First-principles data

Ce2CuO4 [I4/mmm] by DFT-LDA => electronic DOS in a window of about ±0.2 eV centered on the Fermi energy 1.573 states/eV per atom, spin polarization around the Fermi energy 74.56 %, maximum spin magnetic moment on a single atom 0.567 μB
Fe1 Rh1 Ti4 [P4/mmm] by DFT (PBEsol) => electronic DOS in a window of about ±0.2 eV centered on the Fermi energy 0.822 states/eV per atom